r²SCAN's bands fitted to HSE06's (with spin-orbit coupling) run on BeZnSi2As4 (I-4), temperature: 600, bands: hse06, doping: 19 finished: signed HSE06+SOC energy gap of the underlying bands (negative = overlap) = 1.66 eV
r²SCAN+rVV10 run on RhBa (Cmcm, no. 63) finished: ΔE_f = -0.18 eV per atom
r2SCAN run on tetragonal Heusler SnFeRh2 finished: B_0 = 200 GPa
the Boltzmann equation for a metal (on r²SCAN's electron-phonon coupling, with PBEsol's spin-orbit correction) run on NiAs-type CuSn (P63/mmc) finished: conduction-electron mean free path at 300 K calculated with r2SCAN plus any correction for spin-orbit interaction = 15.7 nm, resistivity due to electron-phonon scattering at 300 K = 6.12 μΩ cm, line resistivity at 8 nm linewidth and 300 K (square cross-section, r2SCAN with any spin-orbit coupling correction) = 16.8 μΩ cm, electron Drude lifetime τ_D at T = 300 K from r2SCAN, with spin–orbit correction if any = 11.9 fs, r2SCAN electrical resistivity anisotropy ratio (max/min, including any SOC correction) = 1.32, r2SCAN electron-phonon resistivity at 300 K in the lowest-resistivity direction, including any SOC correction = 5.63 μΩ cm
Boltzmann equation in r²SCAN run on Mg2C3 (Pnnm) finished: wave-like tunneling fraction of the lattice thermal conductivity at 300 K from the Boltzmann transport equation with r2SCAN = 0.73 %, r2SCAN Boltzmann-transport lattice thermal conductivity anisotropy (highest/lowest direction) at 300 K = 1.40, lattice thermal conductivity along the least conductive direction at 300 K (BTE, r2SCAN) = 23.76 W m⁻¹ K⁻¹, ⟨Γ/ω⟩ (phonon BTE, r2SCAN, 300 K) = 0.78 %, r²SCAN-calculated mean κ_ph at 300 K = 29.2 W m⁻¹ K⁻¹
r2SCAN run on CuAg2AsS4 (I-4, no. 82) finished: high-frequency dielectric constant = 9.96, lowest zone-centre optical mode frequency = 20 cm⁻¹, max. Gamma-point phonon frequency (incl. LO/TO splitting) = 363 cm⁻¹, mean infrared-active phonon frequency = 72 cm⁻¹
r²SCAN, from the optical spectrum run on Zn2TiZr (Fm-3m, no. 225) finished: intraband plasma frequency = 1.75 eV
r2SCAN run on Mg3K2SiP4 (Ibam, no. 72), temperature: 300 finished: largest eigenvalue of κ_lat (r2SCAN, phonon BTE, T = 300 K) = 2.96 W m⁻¹ K⁻¹, Tr(κ_L)/3 of the isotopically pure material at 300 K (BTE, r2SCAN functional) = 2.17 W m⁻¹ K⁻¹, proportion of heat-carrying phonon scattering due to four-phonon interactions in an r2SCAN BTE calculation at 300 K = 19.6 %, r2SCAN BTE mean free path Λ_50 at 50% thermal conductivity accumulation at 300 K = 6.3 nm, aa component of the lattice thermal conductivity tensor at 300 K (BTE with r2SCAN force constants) = 2.96 W m⁻¹ K⁻¹, BTE-calculated b-direction phonon thermal conductivity κ_ph at 300 K in r2SCAN = 2.53 W m⁻¹ K⁻¹